Mo$_2$RhCo in Pmmm, +1.2% uniaxial strain parallel to [001] | DFT-PBEsol | volume 14 Å³/atom
Ge$_2$Bi$_2$S$_2$Te$_3$ in R3m | rVV10 (remark: without LO-TO splitting) | highest-frequency Γ mode without LO–TO splitting 221 cm⁻¹
LaSbO$_4$ (lanthanum orthoantimonate) in I4$_1$/a | DFT-HSE06 | volume 14 Å³/atom
V$_5$Mo in C2/m | DFT-PBEsol | volume 13 Å³/atom